{"formula": "tetragonal ordered Mg₀.₅Zn₀.₅O", "sg": "P4/mmm", "case": "+1.5% shear strain between [001] and [100]", "xc": "PBE+D3(BJ)", "energy relative to the unstrained cell [meV/atom]": 0.679, "shear stress [GPa]": 1.584}